Computed values

r²SCAN+rVV10 run on C10H13N3O (P-1, No. 2) finished: ΔH_f = -0.13 eV atom⁻¹
r²SCAN+U run on Fe3Cr2Sn(PO4)6 (P1) finished: ΔH_f = -2.24 eV atom⁻¹
r2SCAN meta-GGA run on MoPt8 (I4/mmm, No. 139) finished: ΔH_f = -0.19 eV atom⁻¹
r2SCAN meta-GGA run on Y12Co5Bi (Immm, No. 71) finished: ΔH_f = -0.21 eV atom⁻¹
r2SCAN meta-GGA run on Sr2LaAg6 (P6/mmm, No. 191) finished: ΔH_f = -0.27 eV atom⁻¹
r²SCAN+rVV10 run on Fr2PuO2Cl4 (C2/m) finished: ΔH_f = -2.35 eV atom⁻¹
r²SCAN+rVV10 run on Ag2TeS (P1, No. 1) finished: ΔH_f = -0.01 eV atom⁻¹
r2SCAN meta-GGA run on Ca2CuNiN2 (Pmmm, No. 47) finished: ΔH_f = -0.71 eV atom⁻¹
r²SCAN+U run on InPu2Br6 (P-31m, No. 162) finished: ΔH_f = -1.71 eV atom⁻¹
r2SCAN meta-GGA run on Na4Ce3HoS8 (R-3m, No. 166) finished: ΔH_f = -2.10 eV atom⁻¹
r2SCAN meta-GGA run on Ag3AlF6 (P2_1/c, No. 14) finished: ΔH_f = -2.26 eV atom⁻¹
r²SCAN+rVV10 run on Rb2Sn2SbAs (P3m1, No. 156) finished: ΔH_f = -0.45 eV atom⁻¹